* HfZrW2C4 (C2/m), (010) surface, 4.7 Å film: DFT (r2SCAN) vacuum work function 3.92 eV
* Cs3Rb2CuBiSb (R3m): WC (remark: doubtful: it includes the strain energy of another functional's geometry) formation enthalpy -0.34 eV per atom